Simulation summary

AlSb2PTe5 in P3m1 | rev-vdW-DF2 (remark: doubtful) | near-Fermi-level density of states (DOS, window half-width ≈ 0.2 eV): 0.199 states/eV per atom